Simulation summary

| Formula | Space group | Case | Functional | Remark | Binding energy (positive for attraction) [eV] |
|---|---|---|---|---|---|
| Ir | Fm-3m | interstitial nitrogen paired with off-centre substitutional oxygen on the iridium site, supercell of 108 sites, d(N–O) = 2.36 Å, no host neighbors in common, CN(N–Ir) = 3, CN(O–Ir) = 3 | RPBE on rescaled r²SCAN geometries | not checked against measurements; may include binding to the vacancy beside O; the interaction reaches far, so further shells and periodic images may matter | 0.815 |